Calculated properties

According to DFT (PBEsol), MnNi5Cu6 (space group Immm) has an enthalpy of formation of 0.04 eV per atom.
According to SevenNet-l3i5 (machine-learned potential), TaAu6Ag (space group C2/m) has an enthalpy of formation of -0.03 eV per atom.
At the TPSS level, Hf2TaVGe2 (space group Immm) (remark: doubtful: it includes the strain energy of another functional's geometry) shows an enthalpy of formation of -0.66 eV per atom.
According to r2SCAN meta-GGA, Pb2SSe (space group P4/mmm) has an enthalpy of formation of -0.67 eV per atom.